r2SCAN+rVV10 gives cubic NbS₂ in Pa3̄ (remark: doubtful: it includes the strain energy of another functional's geometry) an energy relative to the R3m phase of 393.7 meV per atom. AM05 gives beta-HgS an energy relative to the R3m phase of -0.57 meV per atom. LAK predicts that BSe in Fmm2 (remark: doubtful: it includes the strain energy of another functional's geometry) has an energy relative to the R3m phase of 0.66 meV per atom. HSE06 gives B1 InN (remark: doubtful: it includes the strain energy of another functional's geometry) an energy relative to the R3m phase of 196.7 meV per atom. r2SCAN gives 2H-GeC an energy relative to the R3m phase of 3.22 meV per atom. LDA gives trigonal GaSCl in P3m1 (remark: doubtful: it includes the strain energy of another functional's geometry) an energy relative to the R3m phase of 1.41 meV per atom. SevenNet-l3i5 (machine-learned potential) predicts that 6H-SiC in P6₃mc (initialized in form 2 of P63mc) has an energy relative to the R3m phase of -0.15 meV per atom. HSE06+D3(BJ) gives trigonal HgSbAs in P3m1 (remark: doubtful: it includes the strain energy of another functional's geometry) an energy relative to the R3m phase of -35.55 meV per atom. rev-vdW-DF2 gives tetragonal GeSc₂Te₄ in I4̄m2 an energy relative to the R3m phase of 46.80 meV per atom. PET-MAD-S 1.6 (machine-learned potential) predicts that wurtzite SnC in P63mc has an energy relative to the R3m phase of -0.26 meV per atom.